AlN (aluminum nitride) [#186], ordered alloy with O on 1 of 8 N sites, wurtzite structure, neutral Al$_{8}$N$_{7}$O supercell, space group Cm, sheared on (10$\bar{1}$0) along [$\bar{1}$2$\bar{1}$0], all other stress components relaxed by r²SCAN (remark: the cell distorts with no load, and only one orientation of that was followed) -> length of the most stretched Al–N bond at 0% shear strain 1.896 Å, length of the most stretched Al–N bond at 1.4% shear strain 1.909 Å, length of the most stretched Al–N bond at 3.5% shear strain 1.923 Å, length of the most stretched Al–N bond at 7% shear strain 1.943 Å, length of the most stretched Al–N bond at 10.5% shear strain 1.962 Å, length of the most stretched Al–N bond at 14% shear strain 1.980 Å